First-principles data

With SevenNet-0 (machine-learned potential), we obtain for a neutral carbon monovacancy (VC) in CrTiCN (No. 160) (28-atom simulation cell, with respect to the elemental phases) (remark: not the ground state) a ΔEf of -0.3 eV.

With PBE, we obtain for a neutral palladium monovacancy (VPd) in intermetallic LiPd2Sn (No. 225) (32-atom simulation cell, with respect to the elemental phases) a ΔEf of 0.9 eV.

With SevenNet-l3i5 (machine-learned potential), we obtain for neutral interstitial oxygen (O(i)) in beta-Si3N4 (28-atom supercell, Si-rich conditions) a ΔEf of 2.2 eV.

Calculations on a neutral iron monovacancy (VFe) in tetragonal FeZr2 (24-atom supercell, Fe-rich conditions) with SevenNet-0 (machine-learned potential) yield a ΔEf of 1.3 eV.

With PBEsol, we obtain for a neutral In vacancy in In4Sb3P (P-43m) (32-atom cell, from the pure elements) (remark: doubtful) a ΔEf of 1.9 eV.

Calculations on neutral interstitial hydrogen (H(i)) in Ge3Si3N8 (No. 174) (28-atom simulation cell, with respect to the elemental phases) with PBE (remark: doubtful: it includes the strain energy of another functional's geometry) yield a ΔEf of 2.6 eV.

Calculations on neutral silicon on the carbon site (SiC) in SiC (No. 160) (biaxially strained by +2% in the (111) plane, supercell of 54 atoms, carbon-rich) with PBEsol (remark: doubtful) yield a ΔEf of 3.9 eV.

Calculations on a neutral aluminum monovacancy (VAl) (site 3 of 3) in aluminum oxide (Al2O3) (No. 148) (40-atom supercell, Al-rich conditions) with TPSS (remark: doubtful: it includes the strain energy of another functional's geometry) yield a ΔEf of 11.2 eV.

Calculations on a neutral manganese monovacancy (VMn) in intermetallic KMnBi (No. 129) (24-atom simulation cell, with respect to the elemental phases) with r2SCAN yield a ΔEf of 1.4 eV.

With TPSS, we obtain for a neutral O interstitial in MoSi2-type Hf2Cu (I4/mmm) (27-atom cell, Cu-rich) (remark: doubtful: it includes the strain energy of another functional's geometry) a ΔEf of -4.0 eV.

With PET-OMat-S (machine-learned potential), we obtain for a neutral Zr vacancy in HfZrTiN3 (P3m1) (24-atom cell, from the pure elements) a ΔEf of 2.6 eV.

Calculations on neutral interstitial oxygen (O(i)) in Sn3GeSi2 (No. 156) (24-atom simulation cell, with respect to the elemental phases) with PBE+D3 (remark: doubtful: it includes the strain energy of another functional's geometry) yield a ΔEf of -2.2 eV.

With PBEsol, we obtain for a neutral platinum monovacancy (VPt) in strontium platinum germanide (SrPtGe3) (No. 107) (25-atom simulation cell, with respect to the elemental phases) a ΔEf of 2.5 eV.

With PET-OMat-S (machine-learned potential), we obtain for a neutral Al vacancy (site 2 of 2) in InGaAl2N4 (Pm) (32-atom cell, from the pure elements) a ΔEf of 8.7 eV.

Calculations on a neutral sulfur monovacancy (VS) in rocksalt PbS (32-atom supercell, S-rich conditions) with PBE yield a ΔEf of 2.1 eV.

With PBEsol, we obtain for a neutral yttrium monovacancy (VY) in yttrium aluminum oxide (YAl3O6) (No. 146) (40-atom simulation cell, with respect to the elemental phases) a ΔEf of 12.7 eV.

With PBE, we obtain for a neutral gallium monovacancy (VGa) (site 2 of 2) in indium gallium aluminum antimonide (InGa2AlSb4) (No. 25) (-1.6% biaxial strain in the (001) plane ({001} in the parent tetragonal cell), 32-atom supercell, referenced to the pure elements) (remark: doubtful: it includes the strain energy of another functional's geometry) a ΔEf of 1.4 eV.

Calculations on neutral antimony on the indium site (SbIn) in a sheet of InSbSe3 (20-atom simulation cell, with respect to the elemental phases) with PBEsol yield a ΔEf of 0.4 eV.

With PBE, we obtain for the neutral magnesium self-interstitial (Mg(i)) in magnesium sulfide (MgS) (No. 186) (64-atom supercell, S-rich conditions) (remark: doubtful: it includes the strain energy of another functional's geometry) a ΔEf of 6.6 eV.

With PET-OMat-S (machine-learned potential), we obtain for a neutral Se vacancy (site 1 of 3) in NbWSSe3 (P3m1) (24-atom cell, from the pure elements) (remark: doubtful: it includes the strain energy of another functional's geometry) a ΔEf of 3.1 eV.

With MACE-MPA-0 (machine-learned potential), we obtain for a neutral Li interstitial in HfZrGe2O8 (I-4) (24-atom cell, from the pure elements) a ΔEf of -0.4 eV.

With RPBE, we obtain for a neutral Si interstitial in diamond cubic Si (Fd-3m) (54-atom cell, from the pure elements) (remark: doubtful: it includes the strain energy of another functional's geometry) a ΔEf of 3.9 eV.

Calculations on a neutral hydrogen monovacancy (VH) in Cu4NH (No. 111) (+1.2% biaxial (001) strain, 24-atom supercell, elemental reference states) with vdW-DF2 (remark: doubtful: it relaxed to a cell whose proportions differ from the given one's by over 8%) yield a ΔEf of 0.1 eV.

With r2SCAN, we obtain for a neutral Hf-on-Sn antisite in HfSnS4 (Imma) (24-atom cell, from the pure elements) a ΔEf of -4.2 eV.

Calculations on a neutral nitrogen monovacancy (VN) (site 2 of 4) in Si2GeN4 (No. 11) (28-atom simulation cell, with respect to the elemental phases) with PBEsol (remark: doubtful: it includes the strain energy of another functional's geometry) yield a ΔEf of 4.6 eV.

Calculations on a neutral magnesium monovacancy (VMg) (4-fold site) in magnesium tin oxide (Mg2Sn3O8) (No. 186) (26-atom simulation cell, with respect to the elemental phases) with PBE yield a ΔEf of 8.3 eV.

Calculations on a neutral Au vacancy (next to 9 Au and 3 Sn) in Au5Sn (R32) (24-atom cell, Au-rich) with r2SCAN yield a ΔEf of 0.1 eV.

With PBE, we obtain for neutral interstitial nitrogen (N(i)) in auricupride (Cu3Au) (32-atom supercell, Au-rich conditions) (remark: doubtful) a ΔEf of 1.9 eV.

Calculations on a neutral gallium monovacancy (VGa) in gallium niobium oxide (GaNbO4) (No. 26) (24-atom simulation cell, with respect to the elemental phases) with LDA (remark: doubtful: it includes the strain energy of another functional's geometry) yield a ΔEf of 6.0 eV.

Calculations on the neutral aluminum self-interstitial (Al(i)) in silver aluminum gallium telluride (Ag2AlGaTe4) (No. 82) (32-atom simulation cell, with respect to the elemental phases) with PET-OMat-S (machine-learned potential) yield a ΔEf of 1.4 eV.

Calculations on a neutral scandium monovacancy (VSc) in delafossite ScCuO2 (No. 166) (28-atom simulation cell, with respect to the elemental phases) with PBEsol yield a ΔEf of 10.5 eV.

With PET-MAD-S 1.6 (machine-learned potential), we obtain for neutral tin on the germanium site (SnGe) in Sn2GeSi5 (No. 111) (32-atom simulation cell, with respect to the elemental phases) a ΔEf of 0.2 eV.